At the r2SCAN+rVV10 level, initially bare amorphous InGaZnO4, after adsorbing 7.7 HCl per nm² (1.16 nm² cell) (remark: a rebuilt layer, which a real surface needn't reach; from a provisional projection; one patch of a glass that a learned potential made) shows a mean Cl-Zn ICOHP (added Cl bonded to 1 Ga and 1 Zn) of -1.32 eV, a mean Cl-Zn bond order ICOBI (added Cl bonded to 1 Ga and 1 Zn) of 0.20, a mean Cl-Ga ICOHP (added Cl bonded to 1 Ga and 1 Zn) of -5.08 eV and a mean Cl-Ga bond order ICOBI (added Cl bonded to 1 Ga and 1 Zn) of 0.61.